DFT results

a single Cu adatom on two layers of pseudomorphic Al on Ru(0001) / r²SCAN+rVV10 (remark: this method missed its lab check on metal adatoms; the adatom is metastable, as it's lower once it enters or rearranges the surface; the added element's arrangement is assumed) / adatom adsorption energy, E_ads = E(slab+atom) − E(slab) − E(atom): -2.737 eV